Calculated properties

Within r2SCAN+rVV10, monoclinic Bi$_2$Mg$_2$Ba$_3$Sb$_2$ (#12) is found to have an average partial charge on barium by Bader partitioning of 1.29 e, an average partial charge on magnesium by Bader partitioning of 1.48 e, an average partial charge on bismuth by Bader partitioning of -2.05 e and an average partial charge on antimony by Bader partitioning of -1.37 e.
cubic Pd$_3$NdS$_4$ (#223) was studied in DFT (r2SCAN), where its volume-normalized absorption cross section of a small nanosphere in water (400–700 nm) equals 15 μm²/μm³ and its volume-normalized absorption cross section of a small nanosphere in water (700–1350 nm) equals 4.2 μm²/μm³.
rhombohedral LaScB$_2$O$_6$ (#148) was studied in DFT (r2SCAN), where its V$_{zz}$ at the O nucleus equals -5.30 ×10²¹ V/m², its quadrupole asymmetry parameter for oxygen equals 0.90, its magnitude of e²qQ/h at the O site equals 3.28 MHz and its highest-frequency O NQR line equals 0.883 MHz.
Within DFT (r2SCAN), orthorhombic AlGaZrMg (#47) is found to have a d$_{NN}$(Mg–Ga) of 2.92 angstrom and a d$_{NN}$(Zr–Al) of 2.92 angstrom.
tetragonal SrGe$_2$P$_2$ (#105) was studied in DFT (r2SCAN), where its energy separation ΔE to the next valence band equals 0.93 eV.
orthorhombic Zn$_2$Au$_8$Ag$_3$ (#65) was studied in DFT (r2SCAN), where its V$_{zz}$ at the Zn nucleus equals -4.05 ×10²¹ V/m², its quadrupole asymmetry parameter for zinc equals 0.25, its magnitude of e²qQ/h at the Zn site equals 11.9 MHz and its highest-frequency Zn NQR line equals 3.54 MHz.
Within hybrid DFT (HSE06), triclinic SiAsS (#2) is found to have a computed E$_g$ of 1.9 eV.
monoclinic Ga$_4$Pd$_7$Y$_3$ (#12) was studied in DFT (r2SCAN), where its 4p orbital population per Ga atom (occupied states) equals 2.2 and its mean energy of the filled gallium 4p states measured from the Fermi level equals -3.06 eV.
CuMg14AlO16 (P4/mmm) was studied in DFT (r2SCAN), where its energy separation ΔE to the next valence band equals 0.68 eV.
Cl6KLiSn2 (P1) was studied in hybrid DFT (HSE06), where its computed minimum direct band gap equals 3.97 eV, its computed fundamental gap including spin–orbit effects equals 3.93 eV and its computed minimum direct band gap with spin-orbit coupling equals 3.93 eV.
K2AgAsBr6 (#148) was studied in r2SCAN+rVV10, where its average partial charge on potassium by Bader partitioning equals 0.87 e, its average partial charge on silver by Bader partitioning equals 0.55 e, its average partial charge on arsenic by Bader partitioning equals 1.02 e and its average partial charge on bromine by Bader partitioning equals -0.55 e.
Within DFT (r2SCAN), hexagonal YSiB (#187) is found to have a V$_{zz}$ at the Y nucleus of 3.35 ×10²¹ V/m², a quadrupole asymmetry parameter for yttrium of 0.00, a V$_{zz}$ at the Si nucleus of -0.89 ×10²¹ V/m², a quadrupole asymmetry parameter for silicon of 0.00 and a V$_{zz}$ at the B nucleus of 0.00 ×10²¹ V/m².
TlVI4 (P-1) was studied in r2SCAN+U+rVV10, where its formation energy relative to the convex hull equals 51 meV atom⁻¹, its density equals 5.68 g/cm3 and its E$_{form}$ (SOC) equals -0.548 eV/atom.
Within DFT (r2SCAN), trigonal ordered Ba$_{0.25}$Ca$_{0.75}$Al$_2$ (#156) is found to have a 5p orbital population per Ba atom (occupied states) of 5.9, a mean energy of the filled barium 5p states measured from the Fermi level of -13.44 eV, a 3p orbital population per Al atom (occupied states) of 2.5 and a mean energy of the filled aluminum 3p states measured from the Fermi level of -2.72 eV.
tetragonal TiMg$_4$Sc$_5$ (#123) was studied in DFT (r2SCAN), where its N(E$_F$) equals 0.78 per eV per atom.
Within hybrid DFT (HSE06), SrCo(PO4)2 (P-1) is found to have a computed E$_g$ of 1.0 eV.
Within DFT (r2SCAN), hexagonal Ni$_3$La$_2$Si (#194) is found to have a V$_{zz}$ at the La nucleus of 4.15 ×10²¹ V/m², a quadrupole asymmetry parameter for lanthanum of 0.00, a magnitude of e²qQ/h at the La site of 20.7 MHz, a highest-frequency La NQR line of 4.43 MHz, a V$_{zz}$ at the Ni nucleus of -2.00 ×10²¹ V/m² and a quadrupole asymmetry parameter for nickel of 0.75.
rhombohedral Al$_3$CoZr$_2$ (#166) was studied in DFT (r2SCAN), where its N(E$_F$) equals 0.54 per eV per atom.
triclinic Sr$_2$C$_2$I (#2) was studied in r2SCAN+rVV10, where its (ρλ)_max (worst transport axis) equals 196 ×10⁻¹⁶ Ω m².
SnSe2 (I-42d) was studied in DFT (r2SCAN), where its r2SCAN-calculated gap in the absence of spin-orbit effects equals 1.52 eV. As measured, SnSe2 (CdI2 type, P-3m1) has a band gap of 0.97 eV (single crystal, 300 K, indirect, forbidden transitions, optical absorption edge).
Within DFT (r2SCAN), Ta2Ni9Ge (P4/mmm) is found to have an ε$_2$ at 3 eV excluding the intraband (Drude) term of 22 and an ε$_2$ at 5 eV excluding the intraband (Drude) term of 8.5.
Within r2SCAN+rVV10, P2NHF4 (#14) is found to have a ΔH$_f$ of -1.8 eV/atom.
orthorhombic InZnLa$_3$ (#63) was studied in DFT (r2SCAN), where its magnitude of e²qQ/h at the In site equals 23.2 MHz and its highest-frequency In NQR line equals 3.85 MHz.
Within DFT (r2SCAN), monoclinic IrFe$_2$ (#12) is found to have a size of the spin moment per iridium atom with spin-orbit interaction included of 0.76 μB and a total spin magnetic moment with spin-orbit coupling of 6.67 μB per formula unit.
Within DFT (r2SCAN), monoclinic Zn$_{11}$AgY (#12) is found to have a plasma frequency ω$_p$ of 5.55 eV, a square root of the mean-square Fermi velocity of 8.73 ×10⁵ m/s, a ρ$_{0λ}$ product of 14.7 ×10⁻¹⁶ Ω m², an ω$_p$,min of 5.00 eV, an ω$_p$,max of 6.46 eV and a ρλ along the most favorable axis of 11.6 ×10⁻¹⁶ Ω m².
triclinic SrNaP$_3$O$_9$ (#2) was studied in DFT (r2SCAN), where its computed E$_g$ equals 6.3 eV.
rhombohedral Cr$_3$MnTl$_2$F$_{12}$ (#166) was studied in r2SCAN+U, where its average volume per atom equals 16 Å³/atom.
tetragonal IrCo$_2$Hf$_5$ (#140) was studied in DFT (r2SCAN), where its 5d orbital population per Hf atom (occupied states) equals 3.0, its mean energy of the filled hafnium 5d states measured from the Fermi level equals -2.35 eV, its 3d orbital population per Co atom (occupied states) equals 7.9, its mean energy of the filled cobalt 3d states measured from the Fermi level equals -2.01 eV, its 5d orbital population per Ir atom (occupied states) equals 7.9 and its mean energy of the filled iridium 5d states measured from the Fermi level equals -3.54 eV.
Within DFT (r2SCAN), the 119Sn Mössbauer spectrum of SnGe3 (P-4m2) is found to have a Sn isomer shift relative to CaSnO$_3$ or SnO$_2$ of 1.85 mm/s, an electric quadrupole splitting at the tin nucleus of 0.06 mm/s, a V$_{zz}$ at the Sn nucleus of -0.78 ×10²¹ V/m² and a quadrupole asymmetry parameter for tin of 0.00.
Within DFT (r2SCAN), trigonal In$_2$Pd$_4$Zr$_3$ (#164) is found to have an ε$_2$ at 3 eV excluding the intraband (Drude) term of 14 and an ε$_2$ at 5 eV excluding the intraband (Drude) term of 9.7.
Within r2SCAN+rVV10, monoclinic Ba$_2$Se$_3$ (#12) is found to have a B/G ratio of 3.90, a longitudinal elastic wave velocity (v$_l$) of 3.19 km s⁻¹, a transverse sound velocity of 1.39 km s⁻¹, an average sound velocity of 1.58 km s⁻¹, a θ$_D$ of 145 K and a lower limit of lattice thermal conductivity of 0.32 W/(m K).
Within DFT (r2SCAN), cubic RuBiBa$_2$O$_6$ (#225) is found to have a d$_{NN}$(Ru–O) of 1.96 angstrom, a d$_{NN}$(Bi–O) of 2.28 angstrom and a d$_{NN}$(Ba–O) of 3.00 angstrom.